Calculated properties

Task: estimate the r²SCAN result for Hf2SnC (R3m).
Answer: ħω_p 5.29 eV, Fermi velocity v_F (rms) 7.56 ×10⁵ m/s, ρ_0 × λ 14.5 ×10⁻¹⁶ Ω m², minimum plasma energy ħω_p 3.16 eV, ω_p,max 6.08 eV and best-axis ρλ 11.2 ×10⁻¹⁶ Ω m²

Q: What does r²SCAN give for TiPd4Zn2In (P4/mmm)?
A: The ħω_p is 4.89 eV, the Fermi velocity v_F (rms) is 5.33 ×10⁵ m/s, the ρ_0 × λ is 11.7 ×10⁻¹⁶ Ω m², the minimum plasma energy ħω_p is 3.81 eV, the ω_p,max is 5.35 eV and the best-axis ρλ is 9.83 ×10⁻¹⁶ Ω m².

Task: estimate the r²SCAN result for Al4CoNiSc2 (Amm2, #38).
Answer: ħω_p 3.87 eV, Fermi velocity v_F (rms) 3.84 ×10⁵ m/s, ρ_0 × λ 13.8 ×10⁻¹⁶ Ω m², minimum plasma energy ħω_p 3.19 eV, ω_p,max 4.51 eV and best-axis ρλ 10.9 ×10⁻¹⁶ Ω m²

Task: estimate the r²SCAN result for GaIn2Mg6 (P-62m, #189).
Answer: ħω_p 5.31 eV, Fermi velocity v_F (rms) 8.75 ×10⁵ m/s, ρ_0 × λ 16.6 ×10⁻¹⁶ Ω m², minimum plasma energy ħω_p 3.96 eV, ω_p,max 7.30 eV and best-axis ρλ 10.0 ×10⁻¹⁶ Ω m²

Q: What does r²SCAN give for Zr3P (P42/n)?
A: The ħω_p is 1.54 eV, the Fermi velocity v_F (rms) is 1.56 ×10⁵ m/s, the ρ_0 × λ is 35.2 ×10⁻¹⁶ Ω m², the minimum plasma energy ħω_p is 1.45 eV, the ω_p,max is 1.70 eV and the best-axis ρλ is 30.8 ×10⁻¹⁶ Ω m².

Task: estimate the r²SCAN result for Ni6P4Y (P-6m2, #187).
Answer: ħω_p 3.38 eV, Fermi velocity v_F (rms) 3.86 ×10⁵ m/s, ρ_0 × λ 17.5 ×10⁻¹⁶ Ω m², minimum plasma energy ħω_p 3.03 eV, ω_p,max 3.99 eV and best-axis ρλ 12.9 ×10⁻¹⁶ Ω m²

Task: estimate the r²SCAN result for CoRh2Sc4Zn (R-3m, #166).
Answer: ħω_p 2.77 eV, Fermi velocity v_F (rms) 3.67 ×10⁵ m/s, ρ_0 × λ 25.0 ×10⁻¹⁶ Ω m², minimum plasma energy ħω_p 2.41 eV, ω_p,max 2.94 eV and best-axis ρλ 22.3 ×10⁻¹⁶ Ω m²

Q: What does r²SCAN give for HfNTa (P4/nmm, #129)?
A: The ħω_p is 5.16 eV, the Fermi velocity v_F (rms) is 5.79 ×10⁵ m/s, the ρ_0 × λ is 11.5 ×10⁻¹⁶ Ω m², the minimum plasma energy ħω_p is 5.12 eV, the ω_p,max is 5.19 eV and the best-axis ρλ is 10.2 ×10⁻¹⁶ Ω m².

Q: What does r²SCAN give for Co3Ti2Zn2 (R-3m, #166)?
A: The ħω_p is 2.89 eV, the Fermi velocity v_F (rms) is 2.73 ×10⁵ m/s, the ρ_0 × λ is 17.0 ×10⁻¹⁶ Ω m², the minimum plasma energy ħω_p is 2.84 eV, the ω_p,max is 2.99 eV and the best-axis ρλ is 16.2 ×10⁻¹⁶ Ω m².

Q: What does r2SCAN+rVV10 give for La4RhPSe2 (P2/m)?
A: The ħω_p is 2.21 eV, the Fermi velocity v_F (rms) is 2.44 ×10⁵ m/s, the ρ_0 × λ is 26.8 ×10⁻¹⁶ Ω m², the minimum plasma energy ħω_p is 1.41 eV, the ω_p,max is 2.86 eV and the best-axis ρλ is 16.6 ×10⁻¹⁶ Ω m².

Task: estimate the r²SCAN result for Au3GaSn (P21/m, #11).
Answer: ħω_p 5.90 eV, Fermi velocity v_F (rms) 9.08 ×10⁵ m/s, ρ_0 × λ 13.6 ×10⁻¹⁶ Ω m², minimum plasma energy ħω_p 4.92 eV, ω_p,max 6.55 eV and best-axis ρλ 11.5 ×10⁻¹⁶ Ω m²

Q: What does r²SCAN give for Fe4P2Ti (P42/mnm, #136)?
A: The ħω_p is 3.20 eV, the Fermi velocity v_F (rms) is 2.77 ×10⁵ m/s, the ρ_0 × λ is 15.5 ×10⁻¹⁶ Ω m², the minimum plasma energy ħω_p is 3.06 eV, the ω_p,max is 3.46 eV and the best-axis ρλ is 13.8 ×10⁻¹⁶ Ω m².